Within optB88-vdW on rev-vdW-DF2 geometries, an ordered monolayer of the carboxylic acid C7H6O2 (R-COOH → RCOO* + ½ H2, R = phenyl) on adsorbate-free Mo(110) surface (2-molecule cell, 4.77 molecules/nm²) (remark: not checked against measurements; noisy by about 0.05 eV) is found to have a work function of the uncoated surface of 4.85 eV. An ordered monolayer of the thiol C11H24S (R-SH → RS* + ½ H2, R = undecyl) on adsorbate-free W(110) surface (1-molecule cell, 3.54 molecules/nm²) was studied in optB88-vdW on rev-vdW-DF2 geometries (remark: not checked against measurements; noisy by about 0.05 eV), where its work function of the uncoated surface equals 5.05 eV.